Computed values

compound; case; functional; remark; result
amorphous In-Ga-Zn oxide (In:Ga:Zn = 4:2:3); "Ga atom (bonded to 4 O; 2.39 Å from the defect) at interstitial H (charge -1; as a hydroxyl; nearest metals Ga at 2.4 Å, Zn at 2.6 Å, Zn at 2.8 Å, In at 2.9 Å and Ga at 3.0 Å)"; r2SCAN meta-GGA; "not checked against measurements; a learned potential made the glass; metals trap two of the electrons, and in HSE06 such forms are almost never as stable as charge +1; without the cell's charged background, about 0.2 eV higher per unit of positive charge; with the core hole its sign may differ"; "initial-state Ga 1s core-level binding energy shift relative to the Ga average in the defect-free film 0.23 eV; Ga 1s binding energy shift without final-state effects, relative to the same atom in the absence of the defect 0.10 eV"
rutile cell of 8 TiO₂ formula units in which 1 Er and 1 Ta occupy Ti sites; energetically most favorable arrangement found, stress-free monoclinic cell (Cm), referred to ideal rutile axes with a ≤ b; DFT (PBEsol); "not checked against measurements; the cell is polar, so this may be a frozen ferroelectric's response; undoped rutile TiO2 comes out much too soft; includes local shifts around the defects"; polarization P from ionic displacements and formal charges 4.5 μC/cm²
bare Ru(0001) slab; "reaction Ru(EtCp)(dmpd) → C14H19Ru* + H* (by C-H scission; Ru(EtCp)(dmpd) = (2,4-dimethylpentadienyl)(ethylcyclopentadienyl)ruthenium) at a full inhibitor layer of butylphosphonic acid (bound by BuPO3H2 → PC4H10O3* + ½ H2; 5.7 per nm²), less one molecule per cell,, cell footprint 1.57 nm²"; rev-vdW-DF2//r²SCAN+rVV10; "not checked against measurements; a product has no bond to the surface, and might desorb; the reference layer relaxed to a lower form"; energy change of reaction from isolated reactants to adsorbed products 0.69 eV
bond scission of adsorbed CH₂C(O)CHC(CH)O that gives CH₂C(O)CHC(C)O* and H* on molybdenum (321); -; r²SCAN+rVV10//rev-vdW-DF2; the same calculation in rev-vdW-DF2 missed its lab check; E_a from the adsorbed reactant 0.31 eV